First-principles data

CsCl-type RuAl bicrystal with Co-for-Al substitution at its Σ5 (210)[001] symmetric tilt boundary, 0.84 solute atoms per nm² by RPBE (remark: not checked against measurements) → segregation energy from the same sort of site in bulk RuAl (negative if bound) (most stable site) -0.25 eV